DFT (LDA) predicts that Sr2Sc2O5 (P4/mmm) (-2.25% biaxial strain in the (100) plane) has an E_strained − E_unstrained of 5.723 meV per atom and a direction-averaged in-plane stress σ_ip (positive for tension) of -3.256 GPa.

PET-OMat-S (machine-learned potential) predicts that Zr₃Ru₂Pt (P4/mmm, No. 123) (biaxially strained by +2% in the (001) plane) has an E_strained − E_unstrained of 7.357 meV per atom and a direction-averaged in-plane stress σ_ip (positive for tension) of 2.973 GPa.

CHGNet 0.3.0 (machine-learned potential) predicts that LiAs3O8 (C2/m) (+3% biaxial strain in the (001) plane) has an E_strained − E_unstrained of 10.73 meV per atom and a direction-averaged in-plane stress σ_ip (positive for tension) of 4.460 GPa.

DFT-r2SCAN predicts that Sr₂TeSeV₄O₁₆ (C2/m, No. 12) (uniaxial strain ∥ [100]: +0.5%) has an E_strained − E_unstrained of -0.002 meV per atom and a stress along the uniaxial loading direction (positive for tension) of 0.292 GPa.

DFT-r2SCAN gives SnPb₄Se₅ (R-3m, No. 166) (uniaxially strained by +2.4% along [1-100], zero transverse strain) an E_strained − E_unstrained of 4.357 meV per atom and a stress along the uniaxial loading direction (positive for tension) of 2.007 GPa.

DFT-r2SCAN predicts that rutile SnO₂ (P4₂/mnm, No. 136) (applied [110]–[001] shear of +1.5%) has an E_strained − E_unstrained of 0.842 meV per atom and a shear component of the stress tensor of 1.500 GPa.

PET-OMat-S (machine-learned potential) predicts that Cs₂NiBrCl₅ (I4mm, No. 107) (biaxially strained by +2.4% in the (001) plane) has an E_strained − E_unstrained of 1.866 meV per atom and a direction-averaged in-plane stress σ_ip (positive for tension) of 0.379 GPa.

SevenNet-l3i5+D3(BJ) (machine-learned potential) predicts that CuNiSbS₃ (P2₁2₁2₁, No. 19) (biaxially strained by +1% in the (001) plane) (remark: doubtful: it relaxed to a cell whose proportions differ from the given one's by over 8%) has an E_strained − E_unstrained of 0.732 meV per atom and a direction-averaged in-plane stress σ_ip (positive for tension) of 0.652 GPa.

CHGNet 0.3.0 (machine-learned potential) predicts that Cs₄CrGeBr₁₂ (R-3m, No. 166) (uniaxially strained by +3% along [0001], zero transverse strain) has an E_strained − E_unstrained of 1.252 meV per atom and a stress along the uniaxial loading direction (positive for tension) of 0.337 GPa.

SevenNet-l3i5 (machine-learned potential) predicts that Ag₁₂CuAu (Cmmm, No. 65) (uniaxial strain ∥ [100]: -1%) has an E_strained − E_unstrained of 0.230 meV per atom and a stress along the uniaxial loading direction (positive for tension) of -0.407 GPa.

DFT-r2SCAN predicts that Pt2Al3 (P-3m1) (-2.4% uniaxial strain along [0001]) (remark: doubtful) has an E_strained − E_unstrained of 8.449 meV per atom.

DFT-r2SCAN gives W₅Mo₇ (P2/m, No. 10) (biaxially strained by -2% in the (001) plane) an E_strained − E_unstrained of 20.44 meV per atom and a direction-averaged in-plane stress σ_ip (positive for tension) of -10.53 GPa.

DFT-PBEsol predicts that In8As7Sb (R3) (-3% uniaxial strain along [11-20]) has an E_strained − E_unstrained of 5.067 meV per atom and a stress along the uniaxial loading direction (positive for tension) of -1.938 GPa.

r2SCAN+D3(BJ) predicts that ordered In₀.₆₂₅Ga₀.₃₇₅Se₀.₈₇₅S₀.₁₂₅ (P3m1, No. 156) (biaxially strained by +2.4% in the (0001) plane) has an E_strained − E_unstrained of 8.869 meV per atom and a direction-averaged in-plane stress σ_ip (positive for tension) of 2.149 GPa.

PET-OMat-S (machine-learned potential) gives Y3Cu4Ge4 (Immm) (-1.5% uniaxial strain along [001]) an E_strained − E_unstrained of 2.244 meV per atom and a stress along the uniaxial loading direction (positive for tension) of -2.742 GPa.

DFT-PBEsol predicts that ordered In₀.₅Ga₀.₃₇₅Al₀.₁₂₅As (P-4m2, No. 115) (uniaxial strain ∥ [110]: +3%) has an E_strained − E_unstrained of 3.928 meV per atom and a stress along the uniaxial loading direction (positive for tension) of 1.796 GPa.